First-principles data

With r2SCAN+U, we obtain for NaMgCrF6 (C2) a ρ_calc of 3.21 g/cc.

With r2SCAN+rVV10, we obtain for BiInSe2 (#166) a ρ_calc of 7.03 g/cc, an energy relative to competing phases of 81 meV/atom and a crystal binding energy relative to isolated atoms of 3.09 eV per atom.

Calculations on CdSnTeO6 (P312) with HSE06 hybrid DFT yield a computed E_gap of 3.24 eV.

Calculations on O16Rb4Si3Ti4 (#160) with r2SCAN meta-GGA yield a mean atomic volume of 17.1 Å3/atom.

With DFT (PBE), we obtain for B3TaW (#63) a mean atomic volume of 9.7 Å3/atom.

Calculations on Ti3Re3Si2B (P-6) with r2SCAN meta-GGA yield a mean atomic volume of 13.6 Å3/atom.

Calculations on Cl3ISr2 (#156) with HSE06+D3 yield a mean atomic volume of 31.4 Å3/atom.

With r2SCAN meta-GGA, we obtain for Ba4Pt7Si2 (R-3m) an enthalpy of formation of -0.93 eV per atom.

With DD-r2SCANH with spin-orbit coupling, we obtain for CuLuSe2 (#156) a DD-r²SCANH direct–fundamental gap difference Eg,dir − Eg of 0.45 eV.

Calculations on GaMg2NaS4 (#82) with HSE06 hybrid DFT yield a computed smallest direct gap of 3.73 eV.

With r2SCAN meta-GGA, we obtain for F8HfPb2 (#62) a mean atomic volume of 13.8 Å3/atom.

With rev-vdW-DF2, we obtain for GeLiP (#160) a ρ_calc of 3.25 g/cc.

With r2SCAN+rVV10, we obtain for Mg5TeSe3S (P1) a magnetization M of 0.00 μ_B/atom.

Calculations on KPb2S3Tl (#6) with r2SCAN with spin-orbit coupling yield a VB-edge spin splitting Δv from r2SCAN of 41 meV, a Rashba spin-orbit coupling strength at the top of the valence band in r2SCAN of 0.23 eV Å, a r²SCAN VB-edge uniaxial spin fraction of 85 %, an overall weight of one spin axis in the VB-edge spin texture with the r2SCAN meta-GGA of 85 % and a r2SCAN spin splitting at the conduction band minimum of 23 meV.

With r2SCAN meta-GGA, we obtain for Fe13SbY6 (#140) a mean atomic volume of 18.3 Å3/atom.

With DFT (PBE), we obtain for Co3Ge2Mn2Ni (#122) a mean atomic volume of 12.0 Å3/atom.

With r2SCAN+U, we obtain for Mn2NaO4 (#4) a magnetization M of 0.00 μ_B/atom.

With r2SCAN meta-GGA, we obtain for AcCuNb2O7 (#119) a computed E_gap of 0.00 eV.

Calculations on AlCa2Ir3 (#166) with r2SCAN meta-GGA yield an enthalpy of formation of -0.65 eV per atom.

With r2SCAN meta-GGA, we obtain for L12 Ni3V a ρ_calc of 8.57 g/cc, an energy relative to competing phases of 66 meV/atom, a crystal binding energy relative to isolated atoms of 4.82 eV per atom and a DOS(EF) of 1.06 per eV per atom.

Calculations on Mn2Ni4GaSn (R-3m) with r2SCAN meta-GGA yield a mean atomic volume of 12.8 Å3/atom.

Calculations on Fe2Li3O5 (#12) with r2SCAN+U yield an enthalpy of formation of -1.87 eV per atom.

With r2SCAN+rVV10, we obtain for AsCd4Se4Tl (#160) (spin polarization neglected) a mean atomic volume of 28.8 Å3/atom.

With HSE06 hybrid DFT, we obtain for SrCaCu2O4 (P4/mmm) a computed smallest direct gap of 2.84 eV.